Compound, Space group, Theory, CBM effective mass [m₀]
Ba2SrTi3O9, #99, r²SCAN, 0.68